{"compound": "trigonal In6 Pt1 Sr2", "space_group": "P3̄m1", "system": "(101̄0)-oriented surface, 22.8-Å-thick slab", "method": "r²SCAN", "specific surface energy [J/m²]": 0.54}
{"compound": "orthorhombic Mo1 S8 Sn1 W2", "space_group": "Pmm2", "method": "GFN1-xTB (tight binding)", "remark": "doubtful: it relaxed to a cell whose proportions differ from the given one's by over 8%", "average DOS within approximately ±0.4 eV of the Fermi level [states/eV per atom]": 0.138}
{"compound": "tetragonal Bi2 Cu2 La1 O4 S2", "space_group": "I4/mmm", "system": "neutral vacancy on the S sublattice (V_{S}), 33-atom cell, μi = μi(pure element)", "method": "LDA", "remark": "doubtful: it includes the strain energy of another functional's geometry", "ΔEf [eV]": 1.65}
{"compound": "SnSe", "space_group": "I4/mmm", "system": "(110) surface, 6.0 Å film", "method": "PBEsol", "specific surface energy [J/m²]": 0.19}
{"compound": "Ni4Cu2Ag2In3Sn", "space_group": "Imm2", "method": "r²SCAN", "average DOS within approximately ±0.4 eV of the Fermi level [states/eV per atom]": 0.436, "alloy formation enthalpy from the Amm2 parent compounds Ni₂CuAgIn₂ and Ni₂CuAgSn₂ [meV/atom]": -12.15}
{"compound": "hexagonal Li1 P1 Sr1", "space_group": "P6₃/mmc", "system": "(112̄0)-oriented surface, 10.9-Å-thick slab", "method": "TASK", "electron affinity (EA) [eV]": 0.73}
{"compound": "ZnMoO4", "space_group": "C2/c", "system": "sheet, 1 layer", "method": "rVV10", "electron affinity (EA) [eV]": 4.81}
{"compound": "orthorhombic Fe1 Ni5 Pt6", "space_group": "Cmmm", "system": "neutral vacancy on the Pt sublattice (V_{Pt}) (next to 2 Fe, 6 Ni and 4 Pt), 36-atom cell, μi = μi(pure element)", "method": "HSE06", "remark": "doubtful: it includes the strain energy of another functional's geometry", "ΔEf [eV]": 1.81}
{"compound": "LuCoH3", "space_group": "Cmcm", "system": "(100) surface, 7.1 Å film", "method": "PBEsol", "E_vac − E_VBM [eV]": 3.44}
{"compound": "rhombohedral Ca1 O3 Ru1", "space_group": "R3̄c", "system": "(112̄0)-oriented surface, 8.2-Å-thick slab", "experimental value": "bulk Ca1 O3 Ru1 (Pnma): band gap 0 eV (a metal, no gap)", "method": "PBEsol", "calculated VBM–CBM gap [eV]": 0.00}
{"compound": "paratellurite (TeO₂)", "system": "Mn atom occupying a Te lattice site (Mn_{Te}), 1 out of 16", "method": "PBEsol", "M_tot per cell [μ_B]": 3, "largest on-site spin moment [μ_B]": 2.269}
{"compound": "monoclinic C4 Ge3 Si5 Sn2", "space_group": "Cm", "system": "P atom occupying a Ge lattice site (P_{Ge}) (next to 4 Si), P doping level: 16.7%", "method": "r²SCAN", "average DOS within approximately ±0.4 eV of the Fermi level [states/eV per atom]": 0.157}
{"compound": "IrPTe", "space_group": "Pbca", "system": "(001) surface, 6.1 Å film", "method": "HSE06", "mean nearest-neighbour (NN) spacing [Å]": 2.366, "film thickness measured between the outermost atomic centers [Å]": 4.460, "minimum atomic pair distance r_min [Å]": 2.283}
{"compound": "orthorhombic Cd4 S3 Se1", "space_group": "Pmn2₁", "system": "(1 1 0)-oriented surface, 10.9-Å-thick slab", "method": "PBEsol", "calculated VBM–CBM gap [eV]": 1.56}
{"compound": "orthorhombic Ge1 Li4 Mg2 Si1", "space_group": "Cmm2", "method": "r²SCAN", "a [Å]": 9.005, "b [Å]": 9.007, "lattice parameter c [Å]": 6.368}
{"compound": "tetragonal Bi2 Pd9 Zn1", "space_group": "P4/mmm", "system": "Cd atom occupying a Pd lattice site (Cd_{Pd}) (site 4 of 4), Cd doping level: 11.1%", "method": "PBEsol", "average DOS within approximately ±0.4 eV of the Fermi level [states/eV per atom]": 0.473}
{"compound": "monoclinic Ag1 Pd1 Rh1", "space_group": "P2/m", "method": "r²SCAN", "a [Å]": 4.795, "b [Å]": 2.761, "lattice parameter c [Å]": 6.896, "crystal density [g/cm^3]": 11.54, "mean nearest-neighbour (NN) spacing [Å]": 2.684, "avg. distance from Pd to its 12 NNs [Å]": 2.767}
{"compound": "tetragonal V1 W1", "space_group": "P4/nmm", "method": "PET-OMAD-S (machine-learned potential)", "V/N [A^3/atom]": 14.3}
{"compound": "monoclinic Ag2 Cu1 Ni1 O4", "space_group": "P2/m", "system": "Fe atom occupying a Ni lattice site (Fe_{Ni}), 1 out of 4", "method": "r²SCAN", "remark": "doubtful: the cell isn't fully relaxed", "substitution energy [eV]": -1.22}
{"compound": "triclinic Se8 Sn3 Zr1", "space_group": "P1̄", "system": "S atom occupying a Se lattice site (S_{Se}) (site 1 of 4), 1 out of 16", "method": "r2SCAN+rVV10", "a [Å]": 3.801, "b [Å]": 6.631, "lattice parameter c [Å]": 12.96, "average distance from the impurity site to the 3 nearest atoms [Å]": 2.592, "relative change in volume per atom [%]": -0.603}
{"compound": "tetragonal C2 Ta1 Ti1", "space_group": "P4/mmm", "method": "r²SCAN", "remark": "doubtful", "average DOS within approximately ±0.4 eV of the Fermi level [states/eV per atom]": 0.249}
{"compound": "hexagonal Bi2 Sn1 Zr6", "space_group": "P6̄2m", "system": "(101̄0)-oriented surface, 6.7-Å-thick slab", "method": "SOGGA", "average DOS within approximately ±0.2 eV of the Fermi level [states/eV per atom]": 1.369}
{"compound": "monoclinic C2 Ge3 Si7", "space_group": "Cm", "system": "S atom occupying a C lattice site (S_{C}) (next to 2 Ge and 2 Si), 1 out of 6", "method": "GFN1-xTB (tight binding)", "average DOS within approximately ±0.4 eV of the Fermi level [states/eV per atom]": 0.170}
{"compound": "La2Zn5Sn", "space_group": "P21/m", "system": "Y substituting for La (15-fold site), 1 in 8", "method": "optPBE-vdW", "remark": "doubtful: it includes the strain energy of another functional's geometry", "substitution energy [eV]": 0.14}